Formula	Symmetry	Functional	Result
VTa$_{5}$N$_{10}$	Amm2, No. 38	MACE-MPA-0 (machine-learned potential)	Voigt–Reuss–Hill shear modulus 90.97 GPa; Young's modulus (Voigt–Reuss–Hill average) 240.6 GPa; Γ-point frequency of the computational cell's topmost phonon branch 817.1 cm-1; Poisson's ratio ν$_{H}$ in the Hill approximation 0.322; polycrystalline longitudinal sound velocity 6.197 km/s; S-wave velocity of the polycrystalline material 3.174 km/s
NiRh$_{5}$Mg$_{2}$B$_{2}$	P4/mbm, No. 127	r2SCAN+rVV10	near-Fermi-level density of states (DOS, window half-width ≈ 0.4 eV) 0.471 states/eV per atom; degree of spin polarisation around E$_{F}$ -21.38 %; largest single-site spin moment (m$_{max}$) 0.981 Bohr magnetons